First-principles data

Rb5TlCl6 (C2/m, #12) was studied in r2SCAN+rVV10, where its hole effective mass at 6° from [10−1] equals 4.3 m_0, its hole effective mass at 6° from [101] equals 7.8 m_0 and its effective mass of holes in the b direction equals 46 m_0.

Zr4NiAu (P4/mcc, #124) was studied in r²SCAN, where its L* value equals 82, its a* value equals 2, its CIELAB b* equals 6 and its metric chroma C*ab equals 7.

FrTbCdSe3 (Cmcm) was studied in r2SCAN+rVV10, where its electron effective mass along c equals 0.26 m_0, its electron effective mass along a equals 0.26 m_0 and its effective electron mass in the b direction equals 0.31 m_0.

C10H18Cu2N4O10 (P-1, #2) was studied in r2SCAN+rVV10 shifted to the HSE06 gap, where its real part of the refractive index at 589 nm with the electric field 28° off the b axis equals 1.57, its 589 nm refractive index for polarization 30° off the c-axis equals 1.76 and its refractive index for 589 nm light polarised at an angle of 48° to the a-axis equals 1.80.

NiTi3Sb2(PO4)6 (R3, #146) was studied in r2SCAN+U shifted to the HSE06 gap, where its refractive index perpendicular to the c axis at 589 nm equals 1.58 and its refractive index nc at 589 nm equals 0.98.

Within r²SCAN, Y2Pd5Ag (Pbam, #55) is found to have a L* value of 78, an a* value of 0.00, a CIELAB b* of -3 and a metric chroma C*ab of 3.

Within r²SCAN, Sr2MnReN4 (Pmmn) is found to have a computed Eg^SOC of 0.00 eV.

Within r²SCAN, PoSeS (P21/m) is found to have a r2SCAN gap without SOC of 0.71 eV.

Within r²SCAN, Cs2KNp3O12 (R-3m, #166) is found to have a Np 5f orbital occupancy per atom of 3.5, an occupied Np 5f band centre relative to the VBM of -2.21 eV, an O 2p orbital occupancy per atom of 4.4 and an occupied O 2p band centre relative to the VBM of -2.35 eV.

Sc3Zn2Si3 (Cmcm, #63) was studied in r²SCAN, where its worst-axis ρ0λ equals 27.2 ×10⁻¹⁶ Ω m².

LiBi3O4I2 (Amm2) was studied in r2SCAN shifted to the HSE06 gap, where its direct optical absorption onset E_onset at 1 μm⁻¹ equals 3.19 eV, its computed absorption edge offset above Eg equals 0.51 eV, its direct optical absorption onset E_onset at 10 μm⁻¹ equals 3.69 eV, its optical absorption coefficient for vertical transitions at a wavelength of 589 nm equals 0.00 per μm and its ideal solar cell efficiency for a 0.5 μm thick absorber with direct absorption only equals 2.3 %.

Within r²SCAN, PdAuSe4 (P2/m, #10) is found to have an Im ε_inter at ħω = 0.5 eV of 37, an Im ε_inter at ħω = 0.75 eV of 20, an Im ε_inter at ħω = 1 eV of 22, an Im ε_inter at ħω = 1.25 eV of 13, an Im ε_inter at ħω = 1.5 eV of 12 and an Im ε_inter at ħω = 2 eV of 14.

Within r²SCAN, Y4MgRh5 (P4/mmm, #123) is found to have a width of the hyperbolic frequency range of 0.00 eV and a mean ε2 over 800–2500 nm (interband only, no Drude term) of 35.

Rb4Fe2S5 (P-1) was studied in r2SCAN+rVV10, where its valence-band separation Ev1 − Ev2 within the VBM spin channel equals 0.10 eV.

K6SBr2Cl2 (C2/m, #12) was studied in r2SCAN+rVV10, where its hole effective mass at 5° from [10−1] equals 32 m_0.

CaNi3Zn2 (P6/mmm, #191) was studied in r²SCAN, where its width of the hyperbolic frequency range equals 0.00 eV and its mean ε2 over 800–2500 nm (interband only, no Drude term) equals 35.